First-principles data

ωB97X-D3(BJ) predicts that gaseous ZrOF2⁺ (doublet, cation of: difluorooxozirconium) has a zero-point energy of 0.167 eV.

HSE06 ΔSCF on r²SCAN+rVV10 geometries gives an O atom (in C3H5O2; bonded to C) of reacted EtCOOH (split into C3H5O2 (on Si) and H (on O)) on dried a-SiO₂ with strained, exposed Si atoms and 1.4 free OH groups per nm² (coverage 0.69 × 10¹⁴ cm⁻²) (remark: not checked against measurements; one small patch, and a learned potential made the glass; the surface is metastable, as it has a lower form; other products may be lower) a core-level O 1s binding-energy shift (relative to O bonded to C in gaseous EtCOOH) of -0.03 eV.

HSE06 predicts that Ge at a substitutional site complexed with Zn at a substitutional site in diamond cubic Si in Fd-3m (charge 0, spin 1, about Cs symmetry, nucleus: Si with 4 Si at 2.36 Å, 3.83 Å from the atom with the most spin, mean of 2 alike) (remark: the ground state is unsure; the isotropic part lacks core polarization) has a principal ²⁹Si hyperfine value (smallest in size) of -3.87 MHz, a principal ²⁹Si hyperfine value (middle in size) of -4.03 MHz and a principal ²⁹Si hyperfine value (largest in size) of -11.3 MHz.

r2SCAN predicts that a Ta-for-Ti substitution in TiN in Fm-3m has a Bader charge of Ta of 2.18 e, a magnetic moment of Ta of 0.0 μB, a relaxation volume of 2.7 Å³ and a shortest Ta-N distance of 2.14 Å.

HSE06//r²SCAN+rVV10 gives the reaction OH(surface) + HF(g) → F(surface) + H2O(g) on hydroxylated rutile SnO2(110), with 4.7 terminal OH and 4.7 bridging OH per nm², after replacing 4.7 OH per nm² by F (1.29 nm² slab cell) (remark: not checked against measurements; sensitive to the slab's thickness) a mean reaction energy (from zero up to this coverage) of -0.25 eV and a mean reaction energy (from 2.3 per nm² up to this coverage) of -0.25 eV.

HSE06 on r²SCAN geometries predicts that a Ga atom (neighbours O at 1.84, 1.84, 1.85 and 1.91 Å; nearest metal Ga at 3.12 Å; 4.7 Å from the defect) at an O vacancy (charge +1; the missing O was bonded to 2 Ga and 1 Zn; nearest metals Ga at 1.6 Å, Zn at 2.6 Å, Ga at 2.7 Å, Ga at 3.1 Å and Zn at 3.2 Å) in amorphous Ga-Zn oxide (Ga:Zn = 1:1) (remark: not checked against measurements; a learned potential made the glass; this method's Ga and In couplings were 30 to 70% too small in two measured radicals; the isotropic part lacks core polarization; this form is never the stable one in HSE06) has an isotropic ⁶⁹Ga hyperfine coupling of 26.9 MHz, a principal ⁶⁹Ga hyperfine value (smallest in size) of 25.3 MHz, a principal ⁶⁹Ga hyperfine value (middle in size) of 26.0 MHz and a principal ⁶⁹Ga hyperfine value (largest in size) of 29.5 MHz.

ωB97M-V with measured sublimation enthalpies predicts that the reaction Rh(hfac)(CO)2(g) + Zn(C2H5)2(g) → Rh(s) + Zn(C2H5)(hfac)(g) + 1/2 C2H4(g) + 1/2 C2H6(g) + 2 CO(g) (hfac: hexafluoroacetylacetonate) (remark: this method missed its lab check) has a reaction enthalpy at 298 K of -0.80 eV.

transition-state theory on r²SCAN+rVV10 with RPBE's prefactor gives a Si adatom on Co(0001) (remark: this method missed its lab check on barriers; only a scale, as the barrier is under 3 kT) a rate per path of hopping in the easiest direction (250 °C) of 3.4e+11 s⁻¹ and a rate per path of hopping in the easiest direction (400 °C) of 5.5e+11 s⁻¹.